1. BN (F-43m), Be on B's site next to C on N's site, charge -1, spin 1/2, about C3v symmetry, nucleus: N with 3 B at 1.53 Å and 1 Be at 1.63 Å, 2.76 Å from the atom with the most spin, mean of 3 alike: PBEsol on HSE06 geometries isotropic ¹⁴N hyperfine coupling a 2.82 MHz, axial ¹⁴N hyperfine coupling b (A∥ = a + 2b) 1.72 MHz, quadrupole coupling eQVzz/h of ¹⁴N -1.90 MHz, net spin on the atom (in its Voronoi cell) 0.026 electrons
2. a bilayer of SnSSe (S-Sn-Se from the bottom) on SnSSe (Se-Sn-S from the bottom) in AcB CaB stacking, sites lettered from the bottom, anions in capitals: optB86b-vdW (remark: not checked against measurements) electrostatic potential step (vacuum above minus below) -34.7 mV, interlayer shear mode of rigid layers 19.4 cm-1, interlayer breathing mode of rigid layers 29.3 cm-1, mean electrostatic potential at the upper layer's atoms minus the lower's -37.4 mV